{"compound": "Sc5 Sn1 Zn2", "space_group": "I4/mcm, No. 140", "method": "DFT-r2SCAN", "spectral width of the hyperbolic regime [eV]": 0.00, "mean imaginary part of the interband dielectric function from 800 to 2500 nm": 42}
{"compound": "La2 N3 Si1", "space_group": "Cmce, No. 64", "method": "DFT-r2SCAN", "spectral width of the hyperbolic regime [eV]": 0.00, "mean imaginary part of the interband dielectric function from 800 to 2500 nm": 8.8}
{"compound": "Ca1 Cu4 La3", "space_group": "P4/mmm, No. 123", "method": "DFT-r2SCAN", "spectral width of the hyperbolic regime [eV]": 0.00, "mean imaginary part of the interband dielectric function from 800 to 2500 nm": 30}
{"compound": "Ba2 Ga3 Pt4 Sc1", "space_group": "P-4m2, No. 115", "method": "DFT-r2SCAN", "spectral width of the hyperbolic regime [eV]": 0.00, "mean imaginary part of the interband dielectric function from 800 to 2500 nm": 38}
{"compound": "Pd1 Rh2 Te2", "space_group": "Ibam, No. 72", "method": "DFT-r2SCAN", "spectral width of the hyperbolic regime [eV]": 0.00, "mean imaginary part of the interband dielectric function from 800 to 2500 nm": 42}
{"compound": "B3 La1 Mo1", "space_group": "P2_1/m, No. 11", "method": "DFT-r2SCAN", "spectral width of the hyperbolic regime [eV]": 0.00, "mean imaginary part of the interband dielectric function from 800 to 2500 nm": 47}
{"compound": "MoRh6In", "space_group": "P4/mmm", "method": "DFT-r2SCAN", "spectral width of the hyperbolic regime [eV]": 0.00, "mean imaginary part of the interband dielectric function from 800 to 2500 nm": 68}
{"compound": "La2Cu2Zn", "space_group": "C2/c", "method": "DFT-r2SCAN", "spectral width of the hyperbolic regime [eV]": 0.00, "mean imaginary part of the interband dielectric function from 800 to 2500 nm": 54}
{"compound": "Sr2Pt2Ge", "space_group": "Fdd2", "method": "DFT-r2SCAN", "spectral width of the hyperbolic regime [eV]": 0.00, "mean imaginary part of the interband dielectric function from 800 to 2500 nm": 31}
{"compound": "La1 Mg1 Sr2", "space_group": "P4mm, No. 99", "method": "DFT-r2SCAN", "spectral width of the hyperbolic regime [eV]": 0.00, "mean imaginary part of the interband dielectric function from 800 to 2500 nm": 33}
{"compound": "La2 N3 W1", "space_group": "Immm, No. 71", "method": "DFT-r2SCAN", "spectral width of the hyperbolic regime [eV]": 0.52, "mean imaginary part of the interband dielectric function from 800 to 2500 nm": 3.9}
{"compound": "Sc3MgAl2", "space_group": "P4/mmm", "method": "DFT-r2SCAN", "spectral width of the hyperbolic regime [eV]": 0.00, "mean imaginary part of the interband dielectric function from 800 to 2500 nm": 26}
{"compound": "La3 Pt4 Zn7", "space_group": "C2/m, No. 12", "method": "DFT-r2SCAN", "spectral width of the hyperbolic regime [eV]": 0.00, "mean imaginary part of the interband dielectric function from 800 to 2500 nm": 46}
{"compound": "Rh1 Ru3", "space_group": "P6_3/mmc, No. 194", "method": "DFT-r2SCAN", "spectral width of the hyperbolic regime [eV]": 0.00, "mean imaginary part of the interband dielectric function from 800 to 2500 nm": 55}
{"compound": "S2 Sn1 Ti1", "space_group": "R-3m, No. 166", "method": "DFT-r2SCAN", "spectral width of the hyperbolic regime [eV]": 0.19, "mean imaginary part of the interband dielectric function from 800 to 2500 nm": 22}
{"compound": "Mg3Zn2In", "space_group": "P4/mmm", "method": "DFT-r2SCAN", "spectral width of the hyperbolic regime [eV]": 0.00, "mean imaginary part of the interband dielectric function from 800 to 2500 nm": 40}
{"compound": "Ni1 Pd1 Si2 Y1", "space_group": "I-4m2, No. 119", "method": "DFT-r2SCAN", "spectral width of the hyperbolic regime [eV]": 0.00, "mean imaginary part of the interband dielectric function from 800 to 2500 nm": 28}
{"compound": "In1 Zn1", "space_group": "P2_1/m, No. 11", "method": "DFT-r2SCAN", "spectral width of the hyperbolic regime [eV]": 0.00, "mean imaginary part of the interband dielectric function from 800 to 2500 nm": 42}
{"compound": "ordered In0.5Ga0.5Sn", "space_group": "P4/mmm, No. 123", "method": "DFT-r2SCAN", "spectral width of the hyperbolic regime [eV]": 0.00, "mean imaginary part of the interband dielectric function from 800 to 2500 nm": 46}
{"compound": "Ca1 Pt1 Rh1", "space_group": "Imma, No. 74", "method": "DFT-r2SCAN", "spectral width of the hyperbolic regime [eV]": 0.00, "mean imaginary part of the interband dielectric function from 800 to 2500 nm": 50}
{"compound": "YCo3Zn2", "space_group": "P6/mmm", "method": "DFT-r2SCAN", "spectral width of the hyperbolic regime [eV]": 0.00, "mean imaginary part of the interband dielectric function from 800 to 2500 nm": 38}
{"compound": "Ge3 Rh1 V12", "space_group": "Pmmm, No. 47", "method": "DFT-r2SCAN", "spectral width of the hyperbolic regime [eV]": 0.00, "mean imaginary part of the interband dielectric function from 800 to 2500 nm": 62}
{"compound": "Ga1 Ni1 Pt1 Sc1", "space_group": "P-3m1, No. 164", "method": "DFT-r2SCAN", "spectral width of the hyperbolic regime [eV]": 0.00, "mean imaginary part of the interband dielectric function from 800 to 2500 nm": 34}
{"compound": "Al5 Rh2 Sr1", "space_group": "Immm, No. 71", "method": "DFT-r2SCAN", "spectral width of the hyperbolic regime [eV]": 0.00, "mean imaginary part of the interband dielectric function from 800 to 2500 nm": 41}
{"compound": "LaScAg2", "space_group": "P4/mmm", "method": "DFT-r2SCAN", "spectral width of the hyperbolic regime [eV]": 0.00, "mean imaginary part of the interband dielectric function from 800 to 2500 nm": 35}
{"compound": "Mg5 Pd6 Zr1", "space_group": "Immm, No. 71", "method": "DFT-r2SCAN", "spectral width of the hyperbolic regime [eV]": 0.00, "mean imaginary part of the interband dielectric function from 800 to 2500 nm": 45}
{"compound": "Pd2RhTe2", "space_group": "Ibam", "method": "DFT-r2SCAN", "spectral width of the hyperbolic regime [eV]": 0.00, "mean imaginary part of the interband dielectric function from 800 to 2500 nm": 33}
{"compound": "Y2Au2Al", "space_group": "P4/mbm", "method": "DFT-r2SCAN", "spectral width of the hyperbolic regime [eV]": 0.00, "mean imaginary part of the interband dielectric function from 800 to 2500 nm": 38}
{"compound": "Dy4Ni13C4", "space_group": "Cmmm", "method": "DFT-r2SCAN", "spectral width of the hyperbolic regime [eV]": 0.00, "mean imaginary part of the interband dielectric function from 800 to 2500 nm": 38}
{"compound": "Ca2 Pd2 Y1", "space_group": "P4/mbm, No. 127", "method": "DFT-r2SCAN", "spectral width of the hyperbolic regime [eV]": 0.00, "mean imaginary part of the interband dielectric function from 800 to 2500 nm": 33}
{"compound": "FeNi2Zn", "space_group": "Pmmm", "method": "DFT-r2SCAN", "spectral width of the hyperbolic regime [eV]": 0.00, "mean imaginary part of the interband dielectric function from 800 to 2500 nm": 21}
{"compound": "Ga12 In1 Zn6", "space_group": "R-3m, No. 166", "method": "DFT-r2SCAN", "spectral width of the hyperbolic regime [eV]": 0.00, "mean imaginary part of the interband dielectric function from 800 to 2500 nm": 109}